Computed values

A neutral Ru vacancy (V(Ru)) (site 1 of 4) in ruthenium palladium nickel silicide Ru₄PdNi₃Si₄ (space group Pm) (24-atom simulation cell, with respect to the elemental phases) was studied in rev-vdW-DF2 (remark: doubtful: it includes the strain energy of another functional's geometry), where its defect formation energy equals 1.1 eV.